First-principles data

1. gaseous GeH2(CH3)2: ωB97X-D3(BJ) magnitude of the dipole moment 0.74 D
2. gaseous Co((CH3)3CNH)(acac), acac: acetylacetonate: ωB97X-D3(BJ) magnitude of the dipole moment 2.33 D